Relaxed structures from a DFT study of S on C's site at the 90° Shockley partial in C (Fd-3m)

They can include metastable forms and reference structures, such as a clean host or a free molecule. Learned potentials proposed many of the starting structures, and made any amorphous part.

The defect in the dipole's cell (C575S), relaxed in r2SCAN:
576
Lattice="12.3639 -12.4029 0.0097 13.8274 12.4029 -0.0127 0 0 10.0687" pbc="T T T"
C 14.353 -10.037 0.008
C 15.708 -7.958 0.005
C 15.693 -6.432 0.006
C 12.805 -5.922 0.004
C 17.132 -5.925 0.002
C 12.821 -4.379 0.006
C 17.147 -4.406 0.01
C 14.285 -3.871 0.007
C 18.593 -3.919 0.024
C 9.897 -3.845 0.001
C 18.626 -2.39 0.037
C 22.831 -2.415 -0.001
C 9.959 -2.29 0.007
C 14.351 -2.329 0.008
C 2.365 -1.816 0.012
C 11.475 -1.791 0.007
C 15.82 -1.834 0.004
C 2.205 -0.248 0.026
C 11.625 -0.245 0.019
C 0.722 0.262 0.006
C 4.986 0.316 0.043
C 13.109 0.26 0.008
C 13.244 1.806 0.011
C 4.84 1.893 0.003
C 8.997 1.931 0.019
C 14.729 2.313 0.01
C 10.428 2.378 0.009
C 19.236 3.813 0.03
C 10.483 3.904 0.008
C 14.805 3.859 0.008
C 11.929 4.397 0.007
C 16.288 4.365 0.01
C 11.953 5.929 0.005
C 16.312 5.922 0.005
C 7.639 5.952 0
C 9.08 6.443 0.014
C 13.398 6.441 0.003
C 17.782 6.443 0.005
C 9.076 7.954 0.028
C 13.384 7.982 -0.001
C 17.766 8.008 -0.002
C 10.503 8.468 -0.001
C 14.823 8.505 -0.002
C 14.762 10.051 -0.006
C 20.068 -1.918 0.128
C 19.169 2.227 0.083
C 8.775 0.447 0.174
C 20.399 -0.426 0.427
C 7.275 0.458 0.841
C 21.907 -0.42 1.08
C 6.949 1.946 1.138
S 21.424 2.023 1.116
C 10.792 -10.594 1.241
C 9.155 -8.044 1.245
C 7.661 -3.819 1.23
C 7.674 -2.236 1.201
C 9.262 -1.742 1.248
C 24.759 0.238 1.235
C 8.328 2.477 1.249
C 21.465 3.869 1.225
C 5.486 4.462 1.23
C 12.598 10.03 1.248
C 13.868 12.134 1.247
C 12.203 -10.055 1.262
C 12.121 -8.506 1.258
C 16.431 -8.468 1.258
C 13.553 -7.981 1.263
C 9.129 -6.458 1.252
C 13.53 -6.439 1.263
C 17.844 -6.435 1.256
C 19.286 -5.95 1.268
C 6.171 -5.942 1.265
C 10.605 -5.931 1.259
C 14.973 -5.924 1.264
C 6.167 -4.351 1.256
C 10.617 -4.369 1.262
C 14.991 -4.391 1.266
C 19.292 -4.449 1.281
C 20.722 -3.958 1.317
C 12.102 -3.862 1.266
C 16.44 -3.893 1.268
C 16.494 -2.359 1.269
C 3.133 -2.322 1.272
C 12.168 -2.315 1.269
C 17.938 -1.884 1.28
C 22.124 -1.932 1.257
C 4.593 -1.763 1.28
C 13.657 -1.809 1.267
C 13.79 -0.264 1.262
C 18.061 -0.337 1.252
C 4.442 -0.2 1.339
C 9.515 -0.191 1.312
C 15.281 0.24 1.251
C 2.9 0.291 1.299
C 10.97 0.282 1.285
C 11.097 1.833 1.272
C 15.424 1.786 1.267
C 2.725 1.855 1.263
C 12.558 2.33 1.27
C 16.932 2.278 1.28
C 4.109 2.404 1.256
C 17.006 3.837 1.272
C 12.63 3.873 1.267
C 8.347 3.963 1.259
C 18.503 4.343 1.285
C 9.784 4.429 1.265
C 14.094 4.381 1.267
C 9.799 5.941 1.27
C 14.121 5.926 1.263
C 18.521 5.924 1.268
C 11.235 6.443 1.264
C 15.581 6.442 1.263
C 11.225 7.969 1.262
C 15.565 7.994 1.259
C 12.651 8.492 1.257
C 17.02 8.526 1.258
C 14.01 10.564 1.25
C 20.719 -2.457 1.356
C 19.479 0.158 1.497
C 19.595 1.681 1.451
C 7.372 -0.159 2.315
C 7.021 -1.701 2.448
C 6.21 2.472 2.434
C 12.944 -10.57 2.521
C 14.35 -10.035 2.528
C 9.905 -8.539 2.508
C 14.285 -8.494 2.522
C 11.364 -8.001 2.513
C 15.707 -7.966 2.521
C 6.908 -6.471 2.522
C 11.339 -6.447 2.517
C 15.69 -6.44 2.522
C 8.388 -5.935 2.512
C 12.8 -5.928 2.521
C 17.125 -5.936 2.519
C 12.818 -4.383 2.523
C 17.136 -4.426 2.526
C 8.394 -4.346 2.506
C 18.575 -3.958 2.533
C 14.282 -3.874 2.524
C 5.432 -3.822 2.521
C 9.89 -3.841 2.522
C 18.589 -2.475 2.546
C 22.828 -2.402 2.525
C 9.941 -2.281 2.529
C 14.347 -2.333 2.525
C 5.392 -2.222 2.512
C 2.356 -1.818 2.526
C 11.468 -1.788 2.533
C 15.807 -1.836 2.525
C 15.925 -0.288 2.518
C 24.056 -0.305 2.479
C 2.197 -0.248 2.533
C 11.618 -0.244 2.549
C 17.37 0.185 2.499
C 22.527 0.166 2.462
C 0.722 0.262 2.514
C 13.111 0.261 2.536
C 22.387 1.707 2.547
C 13.245 1.807 2.531
C 4.815 1.943 2.522
C 8.966 1.88 2.517
C 14.727 2.312 2.532
C 23.818 2.312 2.487
C 10.413 2.355 2.527
C 10.475 3.894 2.524
C 14.804 3.86 2.527
C 6.206 3.969 2.472
C 20.731 4.332 2.52
C 11.925 4.391 2.525
C 16.287 4.367 2.53
C 7.634 4.458 2.51
C 11.95 5.925 2.523
C 16.313 5.926 2.523
C 7.64 5.958 2.522
C 9.081 6.442 2.533
C 13.396 6.439 2.521
C 17.788 6.451 2.524
C 9.078 7.948 2.547
C 13.382 7.98 2.517
C 17.776 8.025 2.516
C 10.501 8.472 2.525
C 14.82 8.503 2.515
C 14.757 10.049 2.51
C 11.859 10.541 2.505
C 8.822 0.317 2.553
C 17.57 1.747 2.595
C 19.213 3.811 2.569
C 19.97 -1.939 2.655
C 5.035 0.445 2.694
C 19.094 2.233 2.655
C 19.625 -0.458 2.959
C 6.524 0.454 3.374
C 18.127 -0.448 3.631
C 7.667 -2.233 3.748
C 21.946 -0.331 3.746
C 24.746 0.24 3.747
C 6.853 1.934 3.669
C 10.757 -10.595 3.766
C 12.184 -10.056 3.775
C 12.111 -8.509 3.775
C 16.429 -8.463 3.785
C 9.156 -8.019 3.77
C 13.548 -7.984 3.778
C 9.134 -6.451 3.771
C 13.526 -6.442 3.78
C 17.846 -6.436 3.775
C 6.172 -5.945 3.784
C 10.605 -5.928 3.775
C 14.97 -5.928 3.781
C 19.286 -5.945 3.79
C 6.168 -4.355 3.776
C 10.619 -4.369 3.778
C 14.988 -4.397 3.784
C 19.291 -4.442 3.8
C 20.725 -3.954 3.823
C 12.103 -3.863 3.781
C 16.434 -3.903 3.785
C 7.657 -3.82 3.765
C 16.484 -2.379 3.787
C 3.123 -2.331 3.779
C 12.172 -2.317 3.786
C 17.916 -1.931 3.779
C 22.091 -1.897 3.782
C 4.561 -1.764 3.776
C 13.659 -1.809 3.785
C 9.223 -1.743 3.808
C 13.792 -0.263 3.791
C 4.293 -0.193 3.836
C 15.271 0.241 3.784
C 2.849 0.286 3.801
C 10.92 0.288 3.821
C 11.087 1.833 3.792
C 15.408 1.79 3.804
C 2.719 1.859 3.779
C 12.555 2.328 3.788
C 16.9 2.287 3.816
C 21.567 2.282 3.788
C 4.109 2.42 3.782
C 8.292 2.396 3.759
C 16.999 3.844 3.798
C 21.517 3.836 3.767
C 8.33 3.926 3.768
C 12.628 3.873 3.785
C 9.774 4.411 3.781
C 14.093 4.38 3.785
C 18.501 4.354 3.807
C 5.488 4.458 3.751
C 9.793 5.931 3.786
C 14.12 5.925 3.781
C 18.52 5.927 3.788
C 11.234 6.436 3.78
C 15.58 6.44 3.781
C 11.224 7.962 3.778
C 15.563 7.992 3.775
C 12.65 8.491 3.774
C 17.016 8.522 3.773
C 12.596 10.033 3.767
C 14.01 10.566 3.767
C 13.869 12.135 3.755
C 20.713 -2.449 3.858
C 9.368 -0.195 3.858
C 20.088 1.718 3.882
C 20.482 0.178 3.997
C 6.432 -0.178 4.827
C 12.937 -10.569 5.037
C 14.348 -10.037 5.041
C 9.913 -8.528 5.03
C 14.285 -8.492 5.038
C 11.367 -7.995 5.033
C 15.707 -7.959 5.038
C 6.917 -6.469 5.04
C 11.341 -6.443 5.035
C 15.692 -6.433 5.04
C 8.393 -5.933 5.03
C 12.801 -5.926 5.038
C 17.132 -5.926 5.037
C 8.4 -4.354 5.022
C 12.819 -4.381 5.041
C 17.147 -4.407 5.045
C 5.401 -3.851 5.036
C 14.285 -3.872 5.042
C 9.896 -3.846 5.036
C 22.827 -2.421 5.035
C 5.345 -2.294 5.025
C 9.958 -2.29 5.041
C 14.351 -2.329 5.044
C 2.364 -1.815 5.047
C 11.474 -1.791 5.042
C 15.822 -1.833 5.04
C 6.798 -1.727 4.96
C 15.984 -0.291 5.015
C 24.093 -0.29 5.007
C 17.537 0.194 4.98
C 22.641 0.186 4.979
C 0.717 0.263 5.042
C 13.107 0.259 5.045
C 17.671 1.74 5.035
C 22.368 1.757 5.032
C 4.842 1.893 5.036
C 23.815 2.326 5.018
C 10.427 2.379 5.044
C 6.213 2.452 4.965
C 10.483 3.905 5.042
C 14.803 3.86 5.048
C 6.202 3.958 5
C 20.75 4.345 5.033
C 7.633 4.447 5.024
C 11.928 4.398 5.042
C 11.952 5.929 5.04
C 16.311 5.923 5.043
C 7.639 5.951 5.034
C 9.079 6.441 5.048
C 13.397 6.442 5.038
C 17.783 6.444 5.043
C 13.383 7.982 5.034
C 17.766 8.009 5.034
C 10.502 8.464 5.034
C 14.821 8.506 5.033
C 14.76 10.052 5.03
C 11.858 10.541 5.021
C 18.594 -3.921 5.058
C 18.629 -2.393 5.07
C 2.204 -0.248 5.061
C 11.624 -0.245 5.055
C 4.986 0.316 5.076
C 13.24 1.807 5.051
C 8.997 1.931 5.053
C 19.242 2.229 5.094
C 14.721 2.313 5.053
C 19.255 3.813 5.059
C 16.288 4.368 5.05
C 9.075 7.95 5.062
C 20.073 -1.931 5.157
C 8.775 0.448 5.208
C 20.402 -0.451 5.453
C 7.275 0.458 5.875
C 21.902 -0.445 6.124
C 7.675 -2.235 6.235
C 6.949 1.946 6.172
C 10.767 -10.588 6.28
C 12.194 -10.052 6.288
C 12.119 -8.505 6.29
C 16.432 -8.467 6.291
C 9.154 -8.029 6.29
C 13.553 -7.98 6.294
C 9.131 -6.453 6.29
C 13.53 -6.439 6.296
C 17.845 -6.435 6.29
C 19.286 -5.951 6.302
C 6.178 -5.942 6.301
C 10.605 -5.928 6.294
C 14.975 -5.923 6.298
C 19.292 -4.451 6.316
C 6.17 -4.351 6.291
C 10.619 -4.367 6.297
C 14.993 -4.389 6.3
C 12.103 -3.861 6.3
C 16.445 -3.89 6.302
C 7.662 -3.817 6.264
C 16.503 -2.353 6.303
C 3.133 -2.322 6.306
C 12.169 -2.314 6.303
C 17.954 -1.876 6.313
C 22.119 -1.942 6.296
C 4.593 -1.763 6.314
C 13.659 -1.808 6.301
C 9.262 -1.742 6.282
C 13.792 -0.264 6.297
C 18.095 -0.316 6.281
C 9.515 -0.19 6.347
C 15.288 0.241 6.285
C 24.75 0.243 6.271
C 2.903 0.292 6.331
C 10.97 0.282 6.32
C 11.096 1.833 6.308
C 15.435 1.784 6.303
C 2.729 1.856 6.292
C 21.546 2.219 6.291
C 12.555 2.33 6.307
C 16.966 2.276 6.309
C 4.112 2.405 6.287
C 8.327 2.477 6.284
C 17.023 3.835 6.306
C 21.496 3.815 6.285
C 12.629 3.873 6.303
C 8.347 3.963 6.294
C 18.523 4.338 6.318
C 9.783 4.429 6.3
C 14.094 4.381 6.303
C 5.486 4.462 6.264
C 9.799 5.94 6.305
C 14.12 5.926 6.299
C 18.529 5.922 6.302
C 11.235 6.443 6.299
C 15.581 6.442 6.298
C 11.224 7.968 6.297
C 15.565 7.995 6.293
C 12.649 8.493 6.292
C 17.021 8.527 6.292
C 12.594 10.033 6.283
C 14.007 10.566 6.284
C 13.864 12.136 6.28
C 20.722 -3.963 6.352
C 20.719 -2.467 6.391
C 4.443 -0.2 6.372
C 19.898 1.699 6.39
C 19.551 0.163 6.517
C 7.372 -0.159 7.349
C 12.962 -10.567 7.542
C 9.924 -8.528 7.54
C 11.375 -7.994 7.546
C 8.394 -5.926 7.547
C 8.397 -4.342 7.54
C 5.393 -2.222 7.546
C 7.021 -1.7 7.482
C 15.941 -0.283 7.547
C 24.051 -0.294 7.507
C 17.401 0.19 7.523
C 22.501 0.198 7.469
C 0.73 0.262 7.543
C 22.365 1.763 7.503
C 23.836 2.321 7.513
C 6.21 2.472 7.468
C 6.206 3.969 7.506
C 7.634 4.458 7.545
C 17.777 8.025 7.549
C 14.82 8.503 7.549
C 14.758 10.049 7.543
C 11.856 10.546 7.538
C 14.361 -10.034 7.552
C 14.29 -8.492 7.552
C 15.71 -7.965 7.553
C 6.92 -6.467 7.556
C 11.346 -6.441 7.551
C 15.692 -6.439 7.555
C 12.804 -5.924 7.554
C 17.127 -5.934 7.553
C 12.821 -4.38 7.557
C 17.139 -4.423 7.561
C 18.578 -3.956 7.567
C 14.286 -3.872 7.558
C 5.433 -3.82 7.554
C 9.892 -3.838 7.556
C 18.596 -2.47 7.58
C 22.828 -2.402 7.561
C 9.943 -2.279 7.563
C 14.352 -2.33 7.558
C 2.357 -1.818 7.558
C 11.469 -1.787 7.567
C 15.816 -1.832 7.558
C 2.201 -0.248 7.564
C 11.619 -0.243 7.583
C 8.822 0.317 7.588
C 13.113 0.261 7.57
C 17.649 1.739 7.591
C 13.248 1.806 7.563
C 4.816 1.943 7.555
C 8.965 1.88 7.552
C 19.259 2.239 7.644
C 14.735 2.312 7.561
C 10.412 2.355 7.562
C 19.262 3.812 7.597
C 10.474 3.894 7.559
C 14.81 3.859 7.559
C 20.761 4.346 7.553
C 11.925 4.391 7.559
C 16.296 4.365 7.561
C 11.95 5.926 7.557
C 16.316 5.925 7.556
C 7.64 5.959 7.557
C 9.081 6.442 7.569
C 13.396 6.44 7.555
C 17.792 6.448 7.556
C 9.078 7.948 7.584
C 13.382 7.98 7.55
C 10.501 8.471 7.561
C 19.977 -1.936 7.691
C 5.036 0.445 7.728
C 19.654 -0.447 7.995
C 6.524 0.454 8.408
C 18.141 -0.443 8.663
C 6.853 1.934 8.704
C 10.833 -10.585 8.767
C 12.228 -10.053 8.785
C 12.13 -8.504 8.803
C 16.43 -8.462 8.819
C 9.178 -8.006 8.803
C 13.558 -7.979 8.81
C 9.144 -6.443 8.805
C 13.532 -6.439 8.813
C 17.847 -6.434 8.81
C 6.174 -5.939 8.813
C 10.612 -5.921 8.81
C 14.974 -5.925 8.815
C 19.287 -5.944 8.825
C 6.168 -4.352 8.809
C 10.623 -4.366 8.812
C 14.991 -4.394 8.817
C 19.293 -4.44 8.836
C 12.106 -3.86 8.815
C 16.437 -3.9 8.818
C 7.658 -3.818 8.799
C 16.488 -2.375 8.82
C 3.124 -2.332 8.812
C 12.174 -2.315 8.819
C 7.667 -2.232 8.783
C 17.922 -1.926 8.812
C 22.094 -1.889 8.814
C 4.561 -1.764 8.81
C 13.662 -1.808 8.818
C 9.224 -1.742 8.842
C 13.796 -0.262 8.822
C 21.959 -0.318 8.77
C 15.279 0.242 8.811
C 24.769 0.243 8.769
C 2.851 0.285 8.834
C 11.088 1.833 8.825
C 15.426 1.788 8.821
C 2.722 1.859 8.811
C 12.557 2.328 8.82
C 16.937 2.285 8.823
C 21.665 2.298 8.781
C 4.11 2.42 8.815
C 8.292 2.396 8.794
C 17.012 3.841 8.822
C 21.548 3.849 8.797
C 8.329 3.926 8.803
C 12.63 3.872 8.818
C 18.512 4.347 8.834
C 9.774 4.411 8.816
C 14.095 4.379 8.817
C 5.489 4.458 8.785
C 9.793 5.931 8.821
C 14.121 5.924 8.814
C 18.524 5.926 8.818
C 11.234 6.436 8.815
C 15.581 6.439 8.813
C 11.225 7.962 8.812
C 15.564 7.991 8.808
C 12.651 8.491 8.807
C 17.016 8.522 8.806
C 12.599 10.032 8.798
C 14.014 10.565 8.798
C 13.879 12.133 8.782
C 20.726 -3.949 8.859
C 20.716 -2.441 8.896
C 4.294 -0.193 8.87
C 9.368 -0.195 8.892
C 10.921 0.288 8.854
C 20.17 1.722 8.948
C 20.512 0.188 9.048
C 6.432 -0.178 9.862
C 22.628 1.761 9.911
C 10.118 -10.068 10.004
C 9.948 -8.523 10.049
C 6.798 -1.726 9.994
C 15.981 -0.291 10.046
C 24.12 -0.302 10.031
C 17.527 0.19 10.013
C 22.701 0.191 9.978
C 6.212 2.452 10
C 6.201 3.959 10.035
C 12.95 -10.571 10.068
C 14.288 -8.492 10.073
C 11.384 -7.985 10.065
C 6.911 -6.459 10.066
C 11.35 -6.437 10.069
C 8.394 -5.931 10.061
C 8.4 -4.353 10.057
C 5.4 -3.85 10.069
C 5.344 -2.294 10.06
C 17.652 1.739 10.058
C 7.633 4.448 10.059
C 20.74 4.359 10.051
C 11.868 10.538 10.052
